First-principles data

HSE06 run on hexagonal ordered Sc2In0.5Ga0.5N (P-6m2) finished: ΔEf = -1.3 eV/atom
HSE06 run on MoReGaC (P-3m1) finished: ΔEf = 0.1 eV/atom
HSE06 run on tetragonal Ni2IrPtCu2Al2 (P-4m2) (remark: doubtful: it includes the strain energy of another functional's geometry) finished: ΔEf = -0.4 eV/atom
PBEsol run on monoclinic WVSiGe3 (C2) finished: ΔEf = -0.1 eV/atom
PET-OMAD-S (machine-learned potential) run on Na3AsS4 (I-42m) (remark: doubtful: it relaxed to a cell whose proportions differ from the given one's by over 8%) finished: ΔEf = -0.7 eV/atom
RPA@r2SCAN run on orthorhombic PdSi finished: ΔEf = -0.5 eV/atom; vs experiment: formation enthalpy -57.7 kJ/mol, or -0.299 eV/atom (298 K)
r2SCAN+rVV10 run on Ti2Ru8Zn3InGa2 (I4/mmm) (remark: doubtful: it includes the strain energy of another functional's geometry) finished: ΔEf = -0.3 eV/atom
LDA run on monoclinic C26H16Te2 (P21/c) (remark: doubtful: it includes the strain energy of another functional's geometry) finished: ΔEf = 0.1 eV/atom
r2SCAN run on tetragonal AgCu3In3 (I4mm) (remark: doubtful: it includes the strain energy of another functional's geometry) finished: ΔEf = 0.1 eV/atom
RPA@r2SCAN run on hexagonal CaPdAs (P-6m2) finished: ΔEf = -1.0 eV/atom
SevenNet-l3i5 (machine-learned potential) run on rhombohedral Na3SbF6 (R3) finished: ΔEf = -2.7 eV/atom
BEEF-vdW run on tetragonal EuMg2Ag4 (I4/mmm) (remark: doubtful: it includes the strain energy of another functional's geometry) finished: ΔEf = -0.2 eV/atom